Calculated properties

We ran rev-vdW-DF2 on the surface step Si2H6* + Br* → SiH3SiH2* + HBr* on the Sc/Si-terminated (010) surface of ScSi, indexed with axes c < a < b (remark: this method missed its lab check; no saddle, and the path may rise further) and found that its activation energy along the proposed path, from separately adsorbed reactants is 3.04 eV.